First-principles data

r2SCAN+rVV10 run on ordered In0.5Al0.5Se in I4/mcm finished: crystallographic density D_x = 4.96 g/cc, cohesive energy E_c = 3.78 eV/atom, DOS at E_F = 0.053 per eV per atom